compound, symmetry, case, functional, remark, result
gas-phase ion-pair formation e⁻ + GaMe2(SMe) → GaMe2⁺ + SMe⁻ + e⁻, -, -, ωB97M-V//ωB97X-D3(BJ), not checked against measurements, 0 K thermochemical limit for the reaction 7.65 eV
alpha-gallium oxide, -, "vacant O lattice site, defect charge +2, conc. 1E20 cm-3, w/o free-carrier scattering, directional avg.", HSE06 (partly with r2SCAN force constants) + T-matrix and Boltzmann transport, the same calculation in r2SCAN missed its lab check on dopants that give free carriers; the defect's scattering is probably a little low; the change in the bonds probably reaches beyond the atoms calculated; a lower structure may have been missed; this charge state may not be the stable one, 300 K lattice thermal conductivity with phonon MFPs boundary-limited to 20 nm 5.15 W/(m K); 300 K lattice thermal conductivity with phonon MFPs boundary-limited to 100 nm 7.51 W/(m K); 300 K lattice thermal conductivity with phonon MFPs boundary-limited to 1000 nm 10.6 W/(m K)
splitting of CH2CNC* into co-products CH2C* and CN* on the (111) face of nickel, -, -, optB88-vdW//rev-vdW-DF2, the same calculation in rev-vdW-DF2 missed its lab check, activation energy from the adsorbed reactant 0.40 eV
α-quartz SiO2, P3221, "Be on Si's site, net spin 1 μB at charge +1 and 0 μB at charge 0", HISS, the same atoms are lower as another defect; the spin is unsure; such values missed their lab check, "relaxation energy in charge state +1, from the equilibrium geometry of charge state 0 1.36 eV; Huang–Rhys S of the final charge state +1 after a vertical transition at the geometry of charge state 0 29; effective mode energy in charge state +1, one-dimensional +1/0 configuration coordinate 39 meV; relaxation energy in charge state 0, from the equilibrium geometry of charge state +1 1.72 eV; Huang–Rhys S of the final charge state 0 after a vertical transition at the geometry of charge state +1 33; effective mode energy in charge state 0, one-dimensional +1/0 configuration coordinate 45 meV"